{"formula": "MgNb2Ir2 (100)", "sg": "P4/mbm", "case": "15.3 Å thick", "xc": "hybrid DFT (HSE06)", "density of states within about 0.2 eV of the Fermi level [states/eV per atom]": 0.598}
{"formula": "NbPt2", "case": "(110) thin film, around 10 angstroms thick, outermost niobium swapped out for tantalum", "xc": "WC", "density of states within about 0.2 eV of the Fermi level [states/eV per atom]": 0.599}
{"formula": "Sr3Pt4Ge2 (001)", "sg": "C2/m", "case": "8.5 Å thick", "xc": "hybrid DFT (HSE06)", "density of states within about 0.2 eV of the Fermi level [states/eV per atom]": 0.397}
{"formula": "TaCo3", "sg": "P63/mmc", "case": "(10-10) surface, 8.8 Å film", "xc": "DFT (r2SCAN)", "density of states within about 0.2 eV of the Fermi level [states/eV per atom]": 0.770, "spin polarisation near the Fermi level [%]": -54.08, "largest spin moment on one atom [μB]": 1.753}
{"formula": "CrWCN", "sg": "P3m1", "xc": "DFT (PBEsol)", "density of states within about 0.2 eV of the Fermi level [states/eV per atom]": 0.517, "mean Fermi velocity [10⁵ m/s]": 3.560, "shear modulus (Hill average) [GPa]": 252.1, "Young's modulus (Hill average) [GPa]": 619.4, "elastic constant C11 [GPa]": 713.0, "elastic constant C12 [GPa]": 190.9}
{"formula": "Hf3Si2", "case": "(101) film, about 8 Å thick, with Zr for the outermost Hf", "xc": "hybrid DFT (HSE06)", "density of states within about 0.2 eV of the Fermi level [states/eV per atom]": 0.543}
{"formula": "Zr3Ag5", "case": "(110) thin film, around 7 angstroms thick, outermost silver swapped out for magnesium", "xc": "hybrid DFT (HSE06)", "density of states within about 0.2 eV of the Fermi level [states/eV per atom]": 0.598}
{"formula": "RuGeSi", "sg": "P4/nmm", "xc": "DFT (PBEsol)", "density of states within about 0.2 eV of the Fermi level [states/eV per atom]": 0.275, "shear modulus (Hill average) [GPa]": 84.03, "Young's modulus (Hill average) [GPa]": 215.6, "elastic constant C11 [GPa]": 265.1, "elastic constant C12 [GPa]": 127.4, "elastic constant C13 [GPa]": 86.59}
{"formula": "Ca2RhF8 (001)", "sg": "C2/m", "case": "4.2 Å thick", "xc": "DFT (PBEsol)", "density of states within about 0.2 eV of the Fermi level [states/eV per atom]": 0.556, "spin polarisation near the Fermi level [%]": -99.41, "largest spin moment on one atom [μB]": 0.582}
{"formula": "CdSn4Se5", "case": "(001) thin film, approx. thickness: 15 Å, orientation: {100} (parent cubic basis), substitution: S for outermost Se", "xc": "DFT (PBEsol)", "density of states within about 0.2 eV of the Fermi level [states/eV per atom]": 0.150}
{"formula": "Ru2Ir3Co2", "sg": "C2/m", "xc": "DFT (r2SCAN)", "density of states within about 0.2 eV of the Fermi level [states/eV per atom]": 1.001, "spin polarisation near the Fermi level [%]": -15.75, "largest spin moment on one atom [μB]": 1.978}
{"formula": "TiNiCu2 (001)", "sg": "P4/nmm", "case": "10.4 Å thick", "xc": "DFT (r2SCAN)", "density of states within about 0.2 eV of the Fermi level [states/eV per atom]": 0.674}
{"formula": "AgCu2Zn3 (110)", "sg": "P4/mmm", "case": "8.0 Å thick", "xc": "r²SCAN+SOC", "remark": "doubtful", "density of states within about 0.2 eV of the Fermi level [states/eV per atom]": 0.380}
{"formula": "Ca4AuZn", "sg": "P4/mmm", "case": "(101) surface, 10.5 Å film", "xc": "DFT (PBEsol)", "density of states within about 0.2 eV of the Fermi level [states/eV per atom]": 0.976}
{"formula": "Hf4BiAsP2", "sg": "P-6m2", "xc": "DFT (PBEsol)", "density of states within about 0.2 eV of the Fermi level [states/eV per atom]": 0.212, "shear modulus (Hill average) [GPa]": 76.81, "Young's modulus (Hill average) [GPa]": 193.5, "elastic constant C11 [GPa]": 200.8, "elastic constant C12 [GPa]": 89.18, "elastic constant C13 [GPa]": 101.9}
{"formula": "kotulskite (palladium monotelluride)", "case": "(10-10) surface plane, 3.6 Å thick", "xc": "DFT (PBEsol)", "density of states within about 0.2 eV of the Fermi level [states/eV per atom]": 0.620}
{"formula": "CaAuBi2", "sg": "P4/nmm", "case": "(100) surface, 11.7 Å film", "xc": "DFT-LDA", "density of states within about 0.2 eV of the Fermi level [states/eV per atom]": 0.488}
{"formula": "TaW2Mo4", "sg": "I4mm", "xc": "vdW-DF2", "density of states within about 0.2 eV of the Fermi level [states/eV per atom]": 0.416}
{"formula": "AuZn5", "sg": "P-62m", "xc": "vdW-DF2", "density of states within about 0.2 eV of the Fermi level [states/eV per atom]": 0.179}
{"formula": "MgScRhPd", "sg": "F-43m", "xc": "HISS", "density of states within about 0.2 eV of the Fermi level [states/eV per atom]": 0.407, "mean Fermi velocity [10⁵ m/s]": 4.837}
{"formula": "CrB-type strontium monogermanide (001)", "case": "10.3 Å thick", "xc": "DFT-LDA", "density of states within about 0.2 eV of the Fermi level [states/eV per atom]": 0.446}
{"formula": "CeRuAsO", "sg": "P4/nmm", "xc": "DFT (PBEsol)", "remark": "doubtful", "density of states within about 0.2 eV of the Fermi level [states/eV per atom]": 1.236}
{"formula": "Zr2MoGe2 (100)", "sg": "P4/mbm", "case": "10.2 Å thick", "xc": "vdW-DF3-opt2", "density of states within about 0.2 eV of the Fermi level [states/eV per atom]": 0.871}
{"formula": "YNiZnSi2 (100)", "sg": "I-4m2", "case": "3.9 Å thick", "xc": "DFT (r2SCAN)", "density of states within about 0.2 eV of the Fermi level [states/eV per atom]": 0.335}